Formula & Symmetry & System & Theory & Remark & Result \\
\hline
Nb on Ti's site in amorphous Ti38B25N37 & - & mean over sites & r2SCAN meta-GGA & a learned potential made the glass & net atomic charge of Nb from Bader analysis 1.61 e; QTAIM atomic volume of Nb 12.7 Å³; atomic magnetic moment of Nb 0 μB; nearest-neighbor distance of Nb 2.06 Å \\
monoclinic ZrO$_{2}$ & No. 14 & Nb$_\text{Zr}$-O$_\text{i}$ pair, charge -1, atom: Nb with 8 O at 1.94 to 2.48 Å, part of the defect & r2SCAN meta-GGA & - & ground-state Bader charge of Nb 2.78 e \\
Nb substituted at the Pd position in non-crystalline Pd$_{80}$Si$_{20}$ & - & site-averaged & r2SCAN meta-GGA & a learned potential made the glass & net atomic charge of Nb from Bader analysis 1.46 e; QTAIM atomic volume of Nb 13.0 Å³; atomic magnetic moment of Nb 0 μB; nearest-neighbor distance of Nb 2.61 Å \\
RhSi & No. 62 & Nb$_\text{Rh}$ center & r2SCAN meta-GGA & - & q$_{Bader}$(Nb) 1.14 e; Nb magnetic moment 0 μB; V$_{rel}$ 6.9 Å³; closest Nb-Si contact 2.53 Å; closest Nb-Rh contact 2.72 Å \\
Mo$_{3}$Si & No. 223 & one extra Nb atom, kick-out configuration on an Mo site & r2SCAN meta-GGA & - & q$_{Bader}$(Nb) 0.85 e; Nb magnetic moment 0 μB; V$_{rel}$ 28.0 Å³; closest Nb-Mo contact 2.47 Å; closest Nb-Si contact 2.77 Å \\
TiAlN2 & I41/amd & Nb on Ti's site, an ordered alloy & r2SCAN meta-GGA & - & q$_{Bader}$(Nb) 1.88 e; Nb magnetic moment 0 μB; V$_{rel}$ 3.2 Å³; closest Nb-N contact 2.12 Å \\
one Nb adatom on defective free-standing monolayer 1T-PtSe$_{2}$ (one Pt vacancy) & - & adsorption minimum, atom coming from beneath the sheet & r2SCAN+rVV10 & - & net atomic charge of Nb from Bader analysis 1.58 e; site-projected moment of Nb (Hirshfeld scheme) 0.64 μB; net spin moment 1 μB; shortest niobium–selenium distance 2.49 Å; shortest niobium–platinum distance 2.96 Å \\
CoSi$_{2}$ & No. 225 & Nb$_\text{i}$ migration & r2SCAN meta-GGA & - & Bader atomic charge of niobium in the transition-state configuration 0.81 e; magnetic moment of Nb at the transition state 0 μB; relaxation volume at the saddle point 16.7 Å³; d$_{min}$(Nb-Si) at the TS 2.39 Å; d$_{min}$(Nb-Co) at the TS 2.83 Å \\